Simulation summary

Formula & Symmetry & Method & Remark & Hole effective mass m_h* harmonically averaged over directions [m0] \\
\hline
rhombohedral La2 O6 Si1 Zn1 & R-3, #148 & r2SCAN meta-GGA & doubtful & 1.358 \\
monoclinic Cd1 Cs1 Ga1 Hg1 Se4 & C2, #5 & DFT-LDA & - & 0.688 \\